Simulation summary

compound & space group & case & experiment & theory & remark & static k value \\
\hline
NaLuO2 & I4_1/amd, no. 141 & biaxially strained by +2.25% in the (001) plane & - & DFT (PBE) & doubtful & 29.5 \\
w-BN & P63mc & +2% biaxial strain in the (11-20) plane, other dimensions held & unstrained BN (phase not stated): static permittivity = 4.2 (ceramic, 298 K, at 1 MHz) & DFT (PBEsol) & - & 7.1 \\
ordered WS1.5Se0.5 & P3m1, no. 156 & pressurized to 3 GPa & - & PBE+D3(BJ) & - & 12.9 \\
HfGe3O8 & P-42m, no. 111 & - & - & DFT (PBEsol) & doubtful & 28.8 \\
K2PtF6 & P-3m1, no. 164 & - & - & r2SCAN meta-GGA & - & 6.0 \\
ordered Mg0.25Zn0.75O & Pmm2, no. 25 & biaxially strained by +1.5% in the (001) plane & - & DFT (PBE) & doubtful & 9.3 \\
ZnSnO2 & P4mm, no. 99 & - & - & PBE+D3(BJ) & - & 13.0 \\
MgBe2As2 & P-3m1, no. 164 & - & - & r²SCAN+D4 & - & 17.3 \\
rock salt LiBr & - & - & static permittivity = 13.2 (table mostly at 300 K) & DFT (PBE) & - & 17.5 \\
Mg2PBr & P3m1, no. 156 & - & - & DFT (PBE) & - & 13.2 \\
Th2N2Te & I4/mmm & - & - & DFT (PBEsol) & - & 30.9 \\
wurtzite GaN & P6_3mc, no. 186 & +1.5% [11-20] uniaxial strain & unstrained GaN (2H, P63mc): static permittivity = 8.9 & DFT (PBEsol) & - & 10.6 \\
Cs3RbPt2Cl12 & P-4m2 & +6.75% shear strain between [001] and [100] & - & r2SCAN meta-GGA & - & 5.3 \\
rutile HfO2 & - & pressurized to 12 GPa & HfO2 (phase not stated) at ambient pressure: static permittivity = 24 & DFT (PBE) & - & 24.1 \\
YScInN3 & P3m1, no. 156 & biaxially strained by -1.5% in the (0001) plane & - & DFT (PBE) & - & 46.6 \\
Si2GeN4 & P1, no. 1 & +0.5% [010] uniaxial strain & - & DFT (PBEsol) & - & 8.7 \\